Computed values

Li2TeS3 (Cc) was studied in DFT-r2SCAN (remark: doubtful: it relaxed to a cell whose proportions differ from the given one's by over 8%), where its enthalpy of formation equals -0.81 eV atom⁻¹. Within DFT-PBEsol, La1 N2 S1 Ta1 (No. 99) (remark: doubtful) is found to have a one-third of the trace of the high-frequency dielectric tensor of 9.816, a directionally averaged lattice thermal conductivity κ_L at 300 K of 17.02 W m⁻¹ K⁻¹, a κ_L perpendicular to c at 300 K of 21.59 W m⁻¹ K⁻¹, a lattice thermal conductivity in the c direction at 300 K of 7.893 W m⁻¹ K⁻¹, a κ_l,avg (300 K, no isotope scattering) of 17.05 W m⁻¹ K⁻¹ and a mean long-wavelength refractive index of 3.133. Cs2 O6 Ru1 Sr1 (No. 225) was studied in DFT-HSE06, where its enthalpy of formation equals -1.26 eV atom⁻¹. Within PET-OMat-S (machine-learned potential), O6 Pb3 Sn1 (No. 148) (at 3 GPa) is found to have an average volume per atom of 14.6 A^3/atom. Within AM05, Al2 As4 In3 P1 (No. 160) (remark: doubtful: it includes the strain energy of another functional's geometry) is found to have an enthalpy of formation of -0.27 eV atom⁻¹. Within vdW-DF2, Mg3Hf2TiIr3Ga3 (Imm2) (+3.6% biaxial strain in the (001) plane) is found to have a total energy per atom referenced to zero strain of 4.571 meV per atom and a mean in-plane stress (negative in compression) of 1.511 GPa. Within DFT-r2SCAN, Al1 As1 Ga3 Sb3 (No. 156) (-3% uniaxial strain along [11-20]) (remark: without LO-TO splitting) is found to have a top zone-centre optical mode of 337 1/cm. Nb1 Ru1 Ta1 (No. 107) was studied in DFT (LDA), where its density of states within about 0.2 eV of the Fermi energy equals 0.958 states/eV per atom and its mean Fermi velocity ⟨v_F⟩ equals 3.800 10⁵ m/s. SiBiSe3 (P-31m) (on the lattice of SiBiTe3) was studied in LC-ωPBE, where its calculated bandgap energy equals 5.35 eV. Within PBEsol+U, Ba2 Cr1 O6 Sb1 (No. 225) (+1.5% biaxial strain in the (111) plane) is found to have a largest on-site spin moment of 2.873 μB, a total energy per atom referenced to zero strain of 5.611 meV per atom and a mean in-plane stress (negative in compression) of 4.794 GPa. Li5YO4 (C2/m) was studied in LDA (VWN), where its calculated bandgap energy equals 1.74 eV. Within AFQMC, Al1 K1 O2 (No. 122) is found to have a cohesive energy (E_coh) of 5.343 eV atom⁻¹.